Simulation summary

r2SCAN gives Si-terminated NiSi2(111)/Ta-terminated TaN(0001) (WC type) coincidence interface with Cl on the Ni site (1 solute per 0.88 nm², 7:12 surface unit cell match, twist angle 10.9°, TaN strain -1% and -1%) (remark: not checked against measurements; an idealized interface, with no sites tried inside the TaN; the host has moments that may be an artifact; the conductor would break within itself first) a bulk-to-surface segregation energy (substitutional in NiSi2 to the TaN fracture face, negative when the surface is preferred) of -7.05 eV.